- HgGe5Si2SbAs (space group C2): hybrid DFT (HSE06) computed band gap 1.09 eV
- CuAlSi2As4 (space group Pc): DFT (r2SCAN) high-frequency dielectric constant ε_∞ (r2SCAN) 11.72
- ScSiB (space group P-6m2): r²SCAN+rVV10 E_hull (compound itself excluded from the hull) 34 meV atom⁻¹, electronic DOS g(E_F) 0.15 per eV per atom
- KSnSb (space group R3m), temperature: 600, bands: hse06, carriers: electrons, doping: 19: AMSET without the carriers' screening of phonons (r²SCAN's bands fitted to HSE06's, with spin-orbit coupling) AMSET-calculated electron mobility μ_e at 600 K 110 cm² V⁻¹ s⁻¹, AMSET electron mobility along the second-best axis at 600 K 141 cm² V⁻¹ s⁻¹, POP share of the total electron scattering rate at 600 K (pure crystal) 82 %, polar optical phonon scattering rate of electrons in the pure crystal at 600 K 49.7 per ps, AMSET-calculated mobility at 600 K for an electron concentration of 10¹⁹ cm⁻³ 89 cm² V⁻¹ s⁻¹, electrical conductivity at an electron concentration of 10¹⁹ cm⁻³ and 600 K (AMSET) 143 S/cm
- Ba2PbHgO6 (space group C2/m): DFT (r2SCAN) formation energy -1.53 eV/atom
- B3ON2F (space group P2_12_12_1): hybrid DFT (HSE06) computed band gap 5.96 eV
- CsCuPSe3 (space group P21/c): DFT (r2SCAN) formation energy -0.64 eV/atom
- Pd5GaAs (space group P4/mmm): DFT (r2SCAN) cell volume per atom 15.4 Å3/atom
- MgSi4C4 (space group R-3m): HSEsol cell volume per atom 10.7 Å3/atom
- CaAu2O6 (space group P-31m): DFT (r2SCAN) shear modulus G 47 GPa, modulus of elasticity 122 GPa
- Zn4SeS3 (space group I-42m): DFT (r2SCAN) net magnetic moment μ 0.00 μB/atom
- TaNiGa(110) surface (space group F-43m), nonmagnetic calculation: DFT (r2SCAN) γ_surf 2.79 J/m²
- ScTiN2 (space group I41/amd), spin-orbit: if heavy: DFT (r2SCAN) 300 K resistivity of 8-nm-wide square nanowires from r2SCAN, corrected for spin-orbit interaction where applicable 29.8 micro-ohm cm
- GdTa7O19 (space group P-6c2): Boltzmann equation in r²SCAN (remark: without scattering by spins) r2SCAN BTE lattice thermal conductivity at room temperature, averaged over x, y and z 2.49 W/m-K
- ordered SnAs1.5P0.5 (space group Imm2), temperature: 300: Boltzmann equation in r²SCAN+rVV10 (remark: relaxed again to a c axis 10% shorter than its try's) r2SCAN BTE lattice thermal conductivity at room temperature, averaged over x, y and z 6.45 W/m-K, 300 K lattice thermal conductivity (LTC) in the lowest-κ direction from r2SCAN Boltzmann transport calculations 2.40 W/m-K, highest-to-lowest directional ratio of lattice thermal conductivity κ_l at room temperature obtained by solving the BTE with r2SCAN force constants 3.63, mean phonon Γ/ω at room temperature (r2SCAN BTE) 1.19 %, ratio of coherence conductivity κ_c to total lattice thermal conductivity κ_L at room temperature (BTE with the r2SCAN functional) 1.12 %
- CaAuSn (space group F-43m): DFT (r2SCAN) width of the transparency window above the lowest plasmon 0.00 eV, hyperbolic window width ΔE 0.00 eV, C* 9, L* 70, a* -2, CIE b* -9